{"formula": "*CH3CH2I → *CH3CHI + *H on CO*-precovered Ru(0001), 9.8 CO* nm⁻²", "case": "surface cell area 1.02 nm²", "xc": "harmonic transition-state theory on r2SCAN+rVV10//rev-vdW-DF2", "remark": "the same calculation in rev-vdW-DF2 missed its lab check on clean surfaces' barriers; any barrier to entering the layer is left out; further bonds break past the saddle", "log10 of the reactive sticking coefficient at 300 °C, neglecting site blocking by the layer": -0.8}